compound, case, theory, remark, log10 of the forward rate constant in s⁻¹ (200 °C), log10 of the forward rate constant in s⁻¹ (300 °C), log10 of the forward rate constant in s⁻¹ (400 °C)
reaction Rh(C2H4)2(acac)* → Rh(CH3C(O)CHC(CH2)O)(C2H4)2* + H* on Rh(211) precovered with 5.6 Al per nm², "1.78 nm² cell, acac: acetylacetonate", harmonic transition-state theory on RPBE//rev-vdW-DF2, "it may split as it lands; may be too fast, as any rise to the separated fragments isn't counted", 0.5, 2.3, 3.7